| Crystal | Symmetry | Functional | Remark | net spin moment [μ_B/atom] |
|---|---|---|---|---|
| SrAs2O6 | P63/mcm, hexagonal | DFT-r2SCAN | - | 0.00 |
| PbCdRu2O7 | Imma, orthorhombic | DFT-r2SCAN | - | 0.00 |
| RbV4O10 | Immm, orthorhombic | DFT-r2SCAN | the magnetic order is undecided | 0.07 |
| Ac2Si2S7 | P21/c, monoclinic | DFT-r2SCAN | - | 0.00 |
| SrTh2SiBiSb | P3m1, trigonal | r2SCAN+rVV10 | - | 0.00 |
| Co5ZnGa4 | P4/mmm, tetragonal | DFT-r2SCAN | - | 0.00 |
| CsPt5SnTe2 | Cmmm, orthorhombic | DFT-r2SCAN | - | 0.00 |
| Ni5Al2O8 | Immm | r2SCAN+U | the magnetic order is undecided | 0.13 |
| CsSc2As2 | I4/mmm | r2SCAN+rVV10 | the magnetic order is undecided | 0.00 |
| FeAl2SiN4 | Pmn21, orthorhombic | DFT-r2SCAN | - | 0.00 |
| AlVO4 | I-43d | DFT-r2SCAN | - | 0.00 |
| h-BN | - | r2SCAN+D4 | - | 0.00 |
| AcTe3 | Cmcm | r2SCAN+rVV10 | - | 0.00 |
| KMn2(PO4)3 | R-3 | r2SCAN+U | - | 0.00 |
| Hf5Mo3O19 | P-1, triclinic | DFT-r2SCAN | - | 0.00 |
| FeCo2Pt | P4/mmm, tetragonal | DFT-r2SCAN | - | 1.81 |